AgH4AsO4 (space group P2/m) by PBE+D3(BJ) -> average volume per atom 10 Å3/atom